Calculated properties

Within r2SCAN+rVV10, LaMo6Se8 (space group R-3) is found to have a highest plasma frequency of 1.50 eV and a ratio of the highest to the middle plasma frequency of 1.7.
Within r2SCAN+rVV10, K2PdH3 (space group Immm) is found to have a highest plasma frequency of 5.36 eV and a ratio of the highest to the middle plasma frequency of 2.6.